First-principles data

Calculations on gas-phase negative ion formation via e⁻ + SF₄Cl → SF₃Cl⁻ + F with ωB97M-V//ωB97X-D3(BJ) (remark: not checked against measurements) yield a thermodynamic threshold energy at 0 K of -0.41 eV.
Calculations on Ti2ReB2 (P4/mbm) (r2SCAN structure) with PBEsol + Boltzmann transport with a constant relaxation time (remark: the same calculation in r2SCAN missed its lab check on Hall coefficients for a constant mean free path; a component's sign depends on the scattering that is assumed; so anisotropic that a polycrystal's value can lie far from the mean) yield an ordinary low-field Hall coefficient R_H for B ∥ a at 295 K (negative for electrons) of 0.992 ×10⁻¹⁰ m³/C, a low-field ordinary Hall coeff. (295 K, B ∥ c, n-type negative) of 1.55 ×10⁻¹⁰ m³/C and an ordinary Hall effect (OHE) coefficient averaged over orientations at 295 K (weak field, negative for electrons) of 1.18 ×10⁻¹⁰ m³/C.
Calculations on the reaction Ti(CH3CH(CH3)O)N* → TiN* + CH3CH(CH3)O* on N/Ti-terminated TiN(100) with rev-vdW-DF2 (remark: this method missed its lab check) yield an activation energy (E_a) relative to the adsorbed reactant state of 1.61 eV.
Calculations on an O atom (bonded to 2 In and 2 Ga; 3.04 Å from the defect) at interstitial H (charge -1; as H on metal; nearest metals Ga at 1.6 Å, Zn at 1.8 Å, Zn at 2.5 Å, Ga at 2.6 Å and Zn at 2.7 Å) in InGaZnO₄ (amorphous, quench rate = 3 K/ps) with LAK on r2SCAN geometries (remark: such values missed their lab check; a learned potential made the glass; usually not the lowest form at this charge; the sign means little, as η is near 1) yield a C_Q(¹⁷O) of -4.36 MHz.
Calculations on a surface O atom (bonded to H and 2 Al, and to Hf of the adsorbate; 0.1 Å above the adsorbate-free surface's top heavy atom; one of 2 alike) beside the adsorbed product of the step O-H* + Hf(OMe)4 → O-Hf(OMe)3* + MeOH on hydroxylated alpha-phase Al₂O₃ (0001) with 15.3 × 10¹⁴ bridging OH groups per cm² (coverage 0.73 per nm²) with HSE06 ΔSCF on r2SCAN+rVV10 geometries (remark: its lab check passed, but had no case like this; the product may have lower forms) yield an E_B(O 1s) (adsorbate-free surface E_vac = 0, calibrated to one experimental line) of 536.24 eV and an O 1s BE shift from the substrate signal of 2.09 eV.
Calculations on non-defect Ga-O bond near the interface of a-InGaZnO₄ covered by a-Al₂O₃ (2.3 Å into the amorphous InGaZnO4 from interface 1, total charge 0, reaction: among the atoms of Ga-O + HF, a step that breaks Ga-O and O-H and forms O-H) with HISS (remark: one path at one site in one model; not checked against measurements) yield an E_IS − E(site⁰) − E(HF, gas) of -0.03 eV and an energy of the final state with respect to the neutral site plus free HF of -0.38 eV.
Calculations on gaseous CoClBr (name: bromochlorocobalt) with r2SCAN-D4//ωB97X-D3(BJ) (remark: not checked against measurements) yield a first vertical ionization energy of 9.77 eV, an IP_ad of 9.73 eV, an EA (vertical) of 2.55 eV, an AEA of 2.57 eV and a VDE (anion) of 2.73 eV.
Calculations on SiClF₂ surface species on a Mo₃Si(110) slab with silicon termination with rev-vdW-DF2 yield a net QTAIM charge on the adsorbate of -0.44 e, an adsorbate-induced work function change, one adsorbate per 1.35 nm² of 0.58 eV and a wavenumber of the stiffest harmonic adsorbate mode of 834 cm-1.
Calculations on a surface O atom (bonded to 4 Hf; 2.0 Å below the surface's top heavy atom; one of 4 alike) of bare monoclinic HfO2(001) with PBEsol ΔSCF on r2SCAN+rVV10 geometries (remark: its lab check passed, but had no case like this; the surface is metastable, as it has a lower form) yield an O 1s XPS binding energy on the vacuum scale with single-line experimental calibration of 536.48 eV and an O 1s BE shift from the substrate signal of 0.29 eV.
Calculations on H(ads) on CoAl(110), Al/Co-terminated with RPBE//rev-vdW-DF2 (remark: the same calculation in rev-vdW-DF2 missed its lab check) yield a reaction energy of formation from gaseous H₂ of -0.60 eV.
With RPBE + transition-state theory with r2SCAN vibrations, we obtain for the Al vacancy on Al/Sc-terminated L12 Al3Sc(211) (ideal cut, lowest-energy termination) (remark: the same calculation in r2SCAN missed its lab check on pure metals' adatoms; a lower path may exist) a log10 of the in-plane defect diffusivity perpendicular to [011̄] in cm²/s at 300 °C of -19.2, a log10 [δ_sD_s (cm³/s)] across [011̄], 100 °C, stoichiometric compound of -46.8, a log10 [δ_sD_s (cm³/s)] across [011̄], 300 °C, stoichiometric compound of -33.2 and a log10 [δ_sD_s (cm³/s)] across [011̄], 400 °C, stoichiometric compound of -29.4.
Calculations on MoO2Cl2 adsorbed on a full inhibitor layer of pivalic acid (bound by tBuCOOH → C5H9O* + O* + ½ H2; 2.6 per nm²), less one molecule per cell, on bare Mo(110) (1.54 nm² cell) with transition-state theory on r2SCAN+rVV10 (remark: not checked against measurements; with estimated vibrations) yield a k_B T² d ln k_des/dT for molecular desorption at 400 °C of 4.12 eV, a log10 of the attempt frequency for molecular desorption in s⁻¹ at 400 °C of 18.2, a 250 °C rate constant for desorption as the intact molecule, as log10(k/s⁻¹) of -21.5, a 400 °C rate constant for desorption as the intact molecule, as log10(k/s⁻¹) of -12.6 and a 550 °C rate constant for desorption as the intact molecule, as log10(k/s⁻¹) of -7.1.
With HSE06 (relaxed in HSE06), we obtain for O at an interstitial site in amorphous In-Ga oxide (In:Ga = 1:1 at. ratio) (at a site where it rests at charge 0 as a peroxide ion, with O bonded to Ga at 1.92 Å, In at 2.27 Å, and O bonded to Ga at 1.91 Å, Ga at 2.05 Å) (remark: a learned potential made the glass; not checked against measurements, and a related check on crystals missed; one site in one model) a trap depth E_c − E_t (0/−) of 0.23 eV, a trap depth E_c − E_t (−/2−) of 1.15 eV, a trap level E_t − E_v (0/2−) of 1.97 eV, a trap level E_t − E_v (0/−) of 2.43 eV and a trap level E_t − E_v (−/2−) of 1.51 eV.
Calculations on a surface Al atom (bonded to 6 Ni and 2 Al, and to N of the adsorbate; 0.3 Å above the adsorbate-free surface's top heavy atom) beside intact adsorbed NMe3 on NiAl(110) (clean surface) (coverage 1.08 per nm²) with PBEsol ΔSCF on r2SCAN+rVV10 geometries (remark: its lab check passed, but had no case like this) yield an Al 2p3/2 BE shift from the substrate signal of 0.30 eV.
Calculations on the band of the bend of H bonded to two Si (the lower in wavenumber of 2 such; one mode per cell) at the reacting site after the step Cl* + H* → HCl(g) (with both atoms from the first of two neighbouring top atoms that aren't dimerised (SiH-Cl and SiH-H); each site atom also has an outer H) on otherwise H-covered Ge(001)-2×1, with its top layer of Si (2.6 nm² cell) with r2SCAN+rVV10 (remark: the product may have lower forms) yield a vibrational frequency in the harmonic approximation of 565 cm-1 and a harmonic wavenumber with deuterium substituted for hydrogen of 400 cm-1.
Calculations on the reaction PH3(g) → PH2* + H* (dissociative adsorption) at the two atoms of one dimer (bare Si and bare Si) on clean Si(001)-2×1, with one Sn atom in the nearest like top site that isn't bonded to the site (2.36 nm² cell) with r2SCAN+rVV10 (remark: this method missed its lab check on barriers) yield a transition-state energy relative to the separated reactants of -0.53 eV and a reverse reaction barrier of 1.79 eV.
Calculations on C5H5* → cyclo[CCHCHCHCH]* + H* on Al/Ir-terminated IrAl(110) with harmonic transition-state theory on rev-vdW-DF2 (remark: this method missed its lab check on barriers) yield a log10 k_f(200 °C) in s⁻¹ of 4.9, a log10 k_f(300 °C) in s⁻¹ of 6.4, a log10 k_f(400 °C) in s⁻¹ of 7.4 and a log10 of the reverse rate coefficient in s⁻¹ per surface site at 300 °C, for unit coverages of the reacting species of 8.0.
With r2SCAN+rVV10, we obtain for the reaction O-Sn(NMe2)3* + H2O → O-Sn(NMe2)2(OH)* + HNMe2 (co-reactant's ligand exchange; following O-H* + Sn(NMe2)4 → O-Sn(NMe2)3* + HNMe2; the grafted Sn is bonded to one O and one OH of the surface) on hydroxylated rutile SnO2(110), with 4.7 terminal OH and 4.7 bridging OH per nm² (1.29 nm² cell) (remark: not checked against measurements; includes a rearrangement after desorption; other bonds change too; sensitive to the slab's thickness) a product desorption energy of -0.47 eV.
With ωB97X-D3(BJ), we obtain for the SiH₂Cl₂ + HI → SiH₂ClI + HCl protolysis transition state in the gas phase (singlet path) a forming H–Cl bond length of 1.35 Å and a Mayer bond order of the incipient H···Cl bond of 0.77.
With HSE06 (partly with r2SCAN force constants) + T-matrix and Boltzmann transport, we obtain for Ge replacing Al in cubic aluminum arsenide (charge +1, no free-carrier scattering, 1e20 defects/cm³) (remark: the same calculation in r2SCAN missed its lab check on dopants that give free carriers; the defect's scattering is probably a little low) a mean inverse phonon lifetime at 0.5 THz from defect-induced force-constant changes alone of 0.0011 ns⁻¹, a mean inverse phonon lifetime at 1 THz from defect-induced force-constant changes alone of 0.025 ns⁻¹, a mean inverse phonon lifetime at 1.5 THz from defect-induced force-constant changes alone of 0.17 ns⁻¹, a mean inverse phonon lifetime at 2 THz from defect-induced force-constant changes alone of 1.0 ns⁻¹, a mean inverse phonon lifetime at 3 THz from defect-induced force-constant changes alone of 13 ns⁻¹ and a mean inverse phonon lifetime at 4 THz from defect-induced force-constant changes alone of 9.5 ns⁻¹.
Calculations on the reaction SiH2CH3* → SiH* + CH4(g) (elimination from an adsorbed fragment; the group's CH3 leaves with one of its own H atoms) at two bonded surface atoms (Si-SiH2CH3 and Si-H) on otherwise H-covered Si(110) (1.25 nm² cell) with transition-state theory on ωB97M-V//r2SCAN+rVV10 (remark: not checked against measurements) yield a base-10 logarithm of the rate constant (s⁻¹) at 400 °C, with the start of the path as the reference state of -8.1, a base-10 logarithm of the rate constant (s⁻¹) at 600 °C, with the start of the path as the reference state of -3.1, a base-10 logarithm of the rate constant (s⁻¹) at 800 °C, with the start of the path as the reference state of 0.0 and a base-10 logarithm of the rate constant (s⁻¹) at 1000 °C, with the start of the path as the reference state of 2.2.
Calculations on CH₃CH(CH₃)NC(CH₃)N on Cu(111) with rev-vdW-DF2 yield a d_min(N–Cu), adsorbate N to surface Cu of 1.94 Å, a longest C–C bond in the adsorbed species of 1.53 Å and a longest intra-adsorbate C-N bond length of 1.47 Å.
With LAK + Boltzmann transport with a constant mean free path, we obtain for orthorhombic Pt₅Ga₃ (Cmmm, orthorhombic) (r2SCAN structure, axes c < a < b) (remark: not checked against measurements; the lattice has imaginary phonons at 295 K in one or more functionals) an orbital contribution to the transverse MR ratio (3-axis avg., B·λ = 100 T·nm) of 1.1 %, an orbital contribution to the transverse MR ratio (3-axis avg., B·λ = 1000 T·nm) of 30 %, a relative resistivity change from orbital motion in a longitudinal magnetic field, averaged over three axes at Bℓ = 100 T nm of 0.65 % and a relative resistivity change from orbital motion in a longitudinal magnetic field, averaged over three axes at Bℓ = 1000 T nm of 20 %.
Calculations on *Al(C₂H₅)F → *Al(C₂H₅) + *F on Al₃Ta(110) (Al-terminated) with RPBE//rev-vdW-DF2 (remark: this method puts whole depositions too far uphill) yield a reaction energy with each species adsorbed separately of 0.60 eV.